Calculated properties

Task: estimate the HSE06 result for KYS2 (P63/mmc).
Answer: calculated minimum direct energy gap 4.051 eV and direction-averaged hole mass m_h (harmonic mean) 0.680 mₑ

Task: estimate the LMBJ result for monoclinic C₂₂H₁₈N₂O₂S₄ (P2₁/c).
Answer: calculated minimum direct energy gap 2.028 eV

Task: estimate the DD-RSH-CAM result for rhombohedral Li₃WO₃H₃ (R3).
Answer: calculated minimum direct energy gap 6.111 eV

Q: What does mBEEF give for orthorhombic YLuO₃ (Pnma)?
A: The calculated minimum direct energy gap is 5.323 eV.

Task: estimate the r2SCAN result for monoclinic KAuH₂S₂ (Pm).
Answer: calculated minimum direct energy gap 1.652 eV

Task: estimate the r2SCAN result for orthorhombic ordered Mg₀.₂₅Hg₀.₇₅Te (Amm2) (remark: doubtful: the gap is so narrow that the bands may be crossed or inverted).
Answer: calculated minimum direct energy gap 0.111 eV

Task: estimate the CAM-B3LYP result for In3AlP2Sb2 (P-4m2).
Answer: calculated minimum direct energy gap 3.268 eV

Q: What does r2SCAN give for rhombohedral PtHgF₆ (R3̄)?
A: The calculated minimum direct energy gap is 2.269 eV.

Task: estimate the HSE06 result for orthorhombic KAgO₂ (Pmmm) (-3% biaxial strain in the (001) plane).
Answer: calculated minimum direct energy gap 2.958 eV, direction-averaged hole mass m_h (harmonic mean) 1.661 mₑ, E_strain 13.75 meV atom⁻¹ and half-trace of the in-plane stress tensor (compression negative) -4.584 GPa

Q: What does HSE06 give for monoclinic Sr₂FeCuO₄ (C2/m)?
A: The calculated minimum direct energy gap is 2.770 eV and the largest on-site spin moment is 2.640 μB.

Task: estimate the PBEsol result for rhombohedral KBe₂BO₃Br₂ (R32).
Answer: calculated minimum direct energy gap 4.809 eV

Task: estimate the GW (G₀W₀@HSE06) result for C18H14O2Se2 (P-1) (+1.5% biaxial strain in the (010) plane).
Answer: calculated minimum direct energy gap 2.642 eV

Task: estimate the r²SCAN+D3(BJ)-ATM result for Ba2GaNbO6 (P4/mmm) (-1.6% uniaxial strain along [100]).
Answer: calculated minimum direct energy gap 1.519 eV

Q: What does rVV10 give for triclinic C₁₆H₄F₁₀N₄ (P1̄) (at 4 GPa)?
A: The calculated minimum direct energy gap is 1.871 eV.

Task: estimate the PBEsol+D3(BJ) result for CsRbSnF6 (P312) (remark: doubtful: it relaxed to a cell whose proportions differ from the given one's by over 8%).
Answer: calculated minimum direct energy gap 5.136 eV

Task: estimate the LDA result for tetragonal BaCuTeF (P4/nmm).
Answer: calculated minimum direct energy gap 0.734 eV
As measured, it has a band gap of 2.3 eV (298 K, bulk sample).

Q: What does r²SCAN+rVV10 give for monoclinic IrAlCl₆ (C2/m)?
A: The calculated minimum direct energy gap is 2.451 eV.

Q: What does GW (G₀W₀@HSE06) give for rhombohedral GeCl₃ (R3̄) (at 3 GPa)?
A: The calculated minimum direct energy gap is 6.878 eV and the median optical transition energy is 12.28 eV.

Q: What does DD-PBE0 give for tetragonal K₂NaTiOF₅ (I4mm)?
A: The calculated minimum direct energy gap is 9.054 eV.

Q: What does HSE06@PBE give for cubic RbCl (Fm3̄m) (on the lattice of KCl)?
A: The calculated minimum direct energy gap is 6.819 eV.
Experimentally, unstrained RbCl (rocksalt, Fm-3m) has a band gap of 8.2 eV (80 K, direct, Γ15(3/2)-Γ1 interband threshold, optical absorption).

Task: estimate the B3LYP result for tetragonal Al₂B₃N₅ (I4̄m2).
Answer: calculated minimum direct energy gap 5.345 eV

Task: estimate the HSE06 result for monoclinic ordered Cs₀.₅K₀.₅ZnSb₀.₇₅P₀.₂₅ (Cm) (+2.4% uniaxial strain along [001]).
Answer: calculated minimum direct energy gap 0.625 eV, E_strain 4.051 meV atom⁻¹ and uniaxial stress (+ tensile, − compressive) 1.676 GPa

Task: estimate the HSE06 result for monoclinic Ca₆STeSe₄ (C2/m).
Answer: calculated minimum direct energy gap 3.483 eV

Task: estimate the PBEsol+D3(BJ) result for CsNaTeSe (P3m1).
Answer: calculated minimum direct energy gap 0.482 eV